When a neutral vacancy on the sulfur sublattice (next to 3 W) in WVS₄ (P6̄m2, hexagonal) (24-atom cell, μi = μi(pure element)) is calculated with r2SCAN+D3(BJ), the formation energy is 3.52 eV.
We ran DFT-PBE on a neutral S-on-Se antisite (site 3 of 4) in Ga$_{2}$Se$_{2}$S (P1) (relative to the pure elements, supercell of 30 atoms) and found that its formation energy is -0.13 eV.
We ran MACE-MPA-0 (machine-learned potential) on a neutral missing C atom (next to 5 Hf and 1 Ti) in TiHf$_{2}$C$_{2}$N (I4mm) (relative to the pure elements, supercell of 30 atoms) and found that its formation energy is 1.76 eV.
When a neutral Te vacancy (site 3 of 3) in Mo2SeTe3 (P3m1) (24-atom cell, from the pure elements) is calculated with DFT-r2SCAN (remark: doubtful: it includes the strain energy of another functional's geometry), the formation energy is 2.71 eV.